Computed values

## GaN(0001) with 75% of the surface Ga atoms terminated by NH2 and 25% by NH3, etch step *Ga + *NH2 + HF(g) + NH3(g) → *Ga-F + NH3(g) + NH3(g) (HF turning NH2 into NH3, with NH3 as the proton's relay), 1.05 nm² slab cell
HSE06-D3(BJ)//r2SCAN+rVV10 results
remark: not checked against measurements; the polar slab has an unscreened field
activation barrier (from an intermediate): 1.35 eV
transition-state energy (relative to the separated reactants): 0.01 eV
reverse barrier (from an intermediate): 0.82 eV

## adlayer of NH3 on the Al-terminated (110) surface of D0₂₃-type ZrAl3, slab cell with a surface area of 1.47 nm²
RPBE//rev-vdW-DF2 results
remark: not checked against measurements
mean adsorption energy per adsorbate (negative if bound) (0.7 per nm²): -0.61 eV
mean adsorption energy per adsorbate (negative if bound) (2.7 per nm²): -0.45 eV
mean adsorption energy per adsorbate (negative if bound) (4.1 per nm²): -0.35 eV
mean adsorption energy per adsorbate (negative if bound) (5.4 per nm²): -0.20 eV
mean adsorption energy per adsorbate (negative if bound) (6.1 per nm²): -0.14 eV

## zinc-blende GaAs [F-43m], O on As's site next to Si on Ga's site, charge +2, Cs symmetry, local vibrational mode: the 3rd highest of 4
r2SCAN results
share of the mode's kinetic energy (on the defect's Si): 0.46
share of the mode's kinetic energy (on the defect's O): 0.42
share of the mode's kinetic energy (on a Ga 1.98 Å from the defect's O): 0.05
share of the mode's kinetic energy (on an As 2.40 Å from the defect's Si): 0.03
angle of the motion from a ⟨100⟩ direction (for the defect's Si): 10 degrees

## 4H-SiC [P63mc], Os on Si's site, 4H polytype, charge +1, spin 1/2, on the quasi-cubic site of Si, about Cs symmetry, nucleus: Os with 4 C at 1.95 to 1.98 Å, part of the defect and with the most spin
DD-PBE0 on HSE06 geometries results
remark: transition-metal guests' couplings missed their lab check; much of the isotropic part may be the PAW potential's error; the PAW potential made test molecules' isotropic parts too large; the orbital term is left out, and may be large; the isotropic part lacks core polarization
isotropic ¹⁸⁹Os hyperfine coupling a: -175 MHz

## bixbyite indium oxide [Ia-3], substitutional Rh impurity at the In site (Rh(In)), charge +2, spin 1, on the In site with 6 O at a mean 2.18 Å, about Ci symmetry, nucleus: O with 1 Rh at 1.87 Å and 3 In at 2.28 to 2.45 Å, 1.87 Å from the atom with the most spin, mean of 2 alike
r2SCAN on HSE06 geometries results
quadrupole coupling eQVzz/h of ¹⁷O: -2.81 MHz
net spin on the atom (in its Voronoi cell): 0.300 electrons

## HfO2 [Pca21], Si on Hf's site next to interstitial O, charge +1, spin 1/2, about C1 symmetry, nucleus: O with 1 Si at 1.89 Å and 2 Hf at 2.09 to 2.17 Å, 2.39 Å from the atom with the most spin
r2SCAN on HSE06 geometries results
remark: the electron may be partly the host's own; in a test radical the isotropic part was over 25% off the all-electron value
isotropic ¹⁷O hyperfine coupling a: -7.92 MHz
axial ¹⁷O hyperfine coupling b (A∥ = a + 2b): -9.99 MHz

## LiF (100), ligand transfer F* + Hacac → acac* + HF, which hands acac to a top Li atom (originally bonded to 5 F), 1.18 nm² slab cell
RPBE//r2SCAN+rVV10 results
remark: not checked against measurements; other bonds change too; the ligand ends on another atom
reaction energy (from the separated reactants to the separated products): 1.39 eV

## reaction Cu(acac)* + H* → Cu* + Hacac* on Al/Cu-terminated θ-CuAl2(101), Hacac: acetylacetone (enol), acac: acetylacetonate
harmonic transition-state theory on rev-vdW-DF2 results
remark: this method missed its lab check on barriers; the surface itself rearranges; a lower path, on which other bonds change too, may exist; an earlier saddle may be higher
log10 of the forward rate constant in s⁻¹ (200 °C, per site at unit coverages): -4.3
log10 of the forward rate constant in s⁻¹ (300 °C, per site at unit coverages): -1.3
log10 of the forward rate constant in s⁻¹ (400 °C, per site at unit coverages): 0.8
log10 of the backward rate constant in s⁻¹ (300 °C, per site at unit coverages): 6.9